Computed values

| Formula | Symmetry | experiment | Method | Remark | Result |
|---|---|---|---|---|---|
| MgMo2O4 | Fd-3m | - | r²SCAN+U | - | phonon mean free path at 50% cumulative lattice thermal conductivity at 300 K (BTE, r2SCAN+U) 166.7 nm; r2SCAN+U BTE 4ph share of heat-carrying phonon scattering at T = 300 K 19.5 % |
| Pb2TiO4 | P42/mbc, No. 135 | - | r2SCAN | - | calculated band gap 2.14 eV |
| pseudowollastonite-type SrGeO3 | C2/c, No. 15 | SrGeO3 (triclinic, P-1): density = 4.47 g/cm³ (direct density measurement) | r2SCAN | - | density 4.33 g/cm^3; decomposition energy (negative if stable) -35 meV atom⁻¹; crystal binding energy relative to isolated atoms 5.36 eV per atom |
| Cr3Si-type Ti3Pt | - | - | r²SCAN, for the best-conducting or the mean polarisation | above a zero of ε1 at 0.43 eV that is too damped to count | first plasmon energy Ep (best-conducting or mean polarisation) 13.50 eV |
| monoclinic Li2SnO3 | C2/c | - | r2SCAN | - | volume per atom 9.9 Å³ per atom |
| TiTc2Sb | Fm-3m | - | r2SCAN | - | magnetic moment 0.00 μ_B/atom |
| AgInAl4Te8 | C2 | - | r2SCAN | - | bulk modulus 31 GPa |
| 3R-Pr2Ni7 | - | Pr2Ni7 (phase not stated): saturation moment per atom = 0.484 μB | r2SCAN | 4f moments left out; the magnetic order is undecided | largest local moment 0.49 μB; magnetization 0.15 T; Fermi-level spin polarization magnitude 44 %; FM stabilisation energy against the most favourable competing order 1 meV per magnetic atom |